DFT results

Formula	Space group	Case	Functional	Remark	Result	measured
NiCuAl2	P4/mmm	-	revPBE	-	DOS near E_F (about ±0.2 eV) 0.240 states/eV per atom; mean carrier speed at the Fermi energy 8.694 10⁵ m/s	-
GaAlSb₂	P4̄m2	+1.2% isotropic strain within the (001) plane	PBEsol+D3(BJ)	-	direction-averaged hole mass m_h (harmonic mean) 0.104 m_0; E_strain 2.091 meV per atom; average in-plane stress (tensile positive) 0.979 GPa	-
3C-silicon carbide	F4̄3m	+1% isotropic strain within the (001) plane	GFN1-xTB (tight binding)	-	direction-averaged hole mass m_h (harmonic mean) 0.733 m_0; E_strain 2.432 meV per atom; average in-plane stress (tensile positive) 3.415 GPa	unstrained SiC (3C, F-43m): hole mass 0.45 m_e
CdCo2Ge	Fm-3m	-	SCAN	-	computed electronic band gap 0.00 eV	-
Al₃PAs₂	I4̄m2	-	DFT-PBEsol	-	lowest optical phonon frequency at Γ (imaginary shown as negative) 88.47 1/cm; relative permittivity ε_r (electronic contribution, averaged over directions) 9.150; average κ_L at 300 K 44.15 W/m·K; lattice contribution to the thermal conductivity normal to the c axis at 300 K 48.65 W/m·K; orientation-averaged phonon thermal conductivity at 300 K for isotopically pure material 44.15 W/m·K; direction-averaged n(0) 3.025	-
B1 lead selenide	-	at a pressure of 2 GPa	GW (G0W0@PBEsol)	-	computed smallest direct gap 0.595 eV	PbSe (rocksalt, Fm-3m) at ambient pressure: smallest direct gap 0.29 eV (300 K)
TiGe	P6₃/mmc	-	DFT (r2SCAN)	-	ρ_0λ along c 32.16 10⁻¹⁶ Ω m²	-
delta′-NbN	P63/mmc	+2% biaxial strain in the (0001) plane, other dimensions held	DFT-PBE	-	DOS near E_F (about ±0.2 eV) 0.220 states/eV per atom; mean carrier speed at the Fermi energy 4.686 10⁵ m/s; E_strain 20.27 meV per atom; average in-plane stress (tensile positive) 14.20 GPa	-
beta-diplatinum silicide	-	-	DFT-PBEsol	-	bulk modulus B 235 GPa	-
Au2S	Pn-3m	-	PBE+D4	-	direction-averaged hole mass m_h (harmonic mean) 0.434 m_0	-
GaSb (gallium antimonide)	-	-	PBEsol on HSE06 bands with spin–orbit coupling	-	direction-averaged μ_e at 300 K 35330 cm²/(V s); mean electron mobility in the plane of strain at 300 K 35330 cm²/(V s); 300 K electron mobility, perpendicular to the plane of strain 35330 cm²/(V s); directionally averaged hole mobility at 300 K 933.6 cm²/(V s); average hole mobility in the strained plane at 300 K 933.6 cm²/(V s); mobility of holes along the normal to the strained plane at T = 300 K 933.6 cm²/(V s)	electron mobility 4000 cm²/(V s) (ZnS type), hole mobility 1400 cm²/(V s) (ZnS type)
HfNbC₂	P4/mmm	lattice parameters set to TaNbC₂ values	DFT-PBE	-	DOS near E_F (about ±0.2 eV) 0.289 states/eV per atom; mean carrier speed at the Fermi energy 7.223 10⁵ m/s	-
fcc rhenium	-	-	DFT (r2SCAN)	-	DOS near E_F (about ±0.2 eV) 0.789 states/eV per atom; mean carrier speed at the Fermi energy 7.756 10⁵ m/s	-
cubic BaF2	Fm-3m	at 7.5 GPa	PBEsol+D3(BJ)	doubtful	direction-averaged hole mass m_h (harmonic mean) 2.847 m_0	-
Ga₂AlN₃	I4̄m2	-	DFT-PBEsol	-	lowest optical phonon frequency at Γ (imaginary shown as negative) 172.4 1/cm; average κ_L at 300 K 116.6 W/m·K; lattice contribution to the thermal conductivity normal to the c axis at 300 K 133.6 W/m·K; orientation-averaged phonon thermal conductivity at 300 K for isotopically pure material 127.7 W/m·K	-
PdAuSiSb	P3m1	-	PET-OMAD-S (machine-learned potential)	-	mean atomic volume 19.0 Å^3/atom	-